We ran SOGGA on CuLu3Sb2Te2 (P-4m2) and found that its hole effective mass mh* harmonically averaged over directions is 0.700 m₀. We ran r²SCAN on LiNbO3-type magnesium metatitanate and found that its hole effective mass mh* harmonically averaged over directions is 1.927 m₀. When Na2Li2SnO4 (C2/m, no. 12) is calculated with r2SCAN+D3(BJ)-ATM (remark: doubtful), the hole effective mass mh* harmonically averaged over directions is 1.783 m₀. When Au2InScSe3S (P1, no. 1) is calculated with r²SCAN (remark: doubtful), the hole effective mass mh* harmonically averaged over directions is 0.849 m₀. We ran vdW-DF3-opt2 on CsRbV2N4 (F-43m, no. 216) (remark: doubtful) and found that its hole effective mass mh* harmonically averaged over directions is 0.264 m₀. When SrMg3S4 (Cmmm, no. 65) is calculated with GLLB-SC, the hole effective mass mh* harmonically averaged over directions is 0.664 m₀. When barium diselenide (I4/mmm, no. 139) is calculated with r2SCAN+D3(BJ), the hole effective mass mh* harmonically averaged over directions is 0.750 m₀. When Cs2SrPb2Se2S2 (C2/m) is calculated with mTASK, the hole effective mass mh* harmonically averaged over directions is 1.728 m₀. When Fr4Au4Se3S (Imm2, no. 44) is calculated with PBEsol, the hole effective mass mh* harmonically averaged over directions is 0.771 m₀, the largest normal-mode wavenumber at the simulation cell's Brillouin-zone center is 326.8 cm⁻¹ and the FrAuSe–FrAuS mixing energy (Cmcm endmembers as reference) is 0.814 meV/atom. We ran LDA on AgGaTe2 (I-42d) (remark: doubtful: the gap is so narrow that the bands may be inverted) and found that its hole effective mass mh* harmonically averaged over directions is 0.072 m₀. When KGaSnS4 (I-4, no. 82) is calculated with TM, the hole effective mass mh* harmonically averaged over directions is 1.329 m₀. We ran r2SCAN+D3(BJ)-ATM on Zn2Cd3In2S8 (F222, no. 22) and found that its hole effective mass mh* harmonically averaged over directions is 0.569 m₀. We ran MS-PBEl on CsRbHCl (R3m, no. 160) (remark: doubtful) and found that its hole effective mass mh* harmonically averaged over directions is 8.386 m₀. We ran r²SCAN on Sr2AuP (R-3m, no. 166) and found that its hole effective mass mh* harmonically averaged over directions is 0.722 m₀ and its structural energy difference relative to the Fm-3m form is 0.00 meV/atom. When Al4BAs5 (R3m, no. 160) is calculated with PBEsol, the hole effective mass mh* harmonically averaged over directions is 0.175 m₀. When BaHOI (P63mc) is calculated with PBEsol, the hole effective mass mh* harmonically averaged over directions is 1.065 m₀, the isotropic shear modulus μ (Hill approximation) is 7.86 GPa, the VRH Young's modulus is 21.58 GPa, the elastic tensor component C11 is 47.24 GPa and the elastic tensor component C12 is 23.76 GPa.